compound & case & method & remark & log10 of the surface reaction rate constant relative to the adsorbed state, k in s⁻¹, T = 250 °C \\
\hline
methylated amorphous SiO2 (a model of SiOCH), with 2.8 Si-CH3 and 1.4 OH per nm², carrying the product of Ru(chd)(CO)3 → Ru(chd)(CO)2* + CO & reaction Ru(chd)(CO)2* + H2 → RuH(CO)2(chd·H)* (and then RuC8H10O2 leaves to the gas), 1.45 nm² cell, gas at 10 Pa & transition-state theory on optB88-vdW//r2SCAN+rVV10 & not checked against measurements; one patch of a glass that a learned potential made; the slab may have a lower form & 5.1 \\